First-principles data

KGa2Mo6N9 (P-6m2) / DFT (r2SCAN) / bulk modulus B0 241 GPa
Ti2WRe (Fm-3m, #225) / DFT (r2SCAN) / bulk modulus B0 219 GPa
CsCu3O4 (P4/mmm, #123) / r²SCAN+U+rVV10 / bulk modulus B0 55 GPa
Tl2Ca2HfTa2O10 (P2_1/c, #14) / DFT (r2SCAN) / bulk modulus B0 54 GPa
Ba4Bi3 (I-43d) / r²SCAN+rVV10 / bulk modulus B0 28 GPa
ZrVC2 (P6_3/mmc, #194) / DFT (r2SCAN) / bulk modulus B0 250 GPa
YbNiGe (Pnma, #62) / DFT (r2SCAN) / bulk modulus B0 100 GPa
Na2HfGeO5 (P2_1/c, #14) / r²SCAN+rVV10 / bulk modulus B0 108 GPa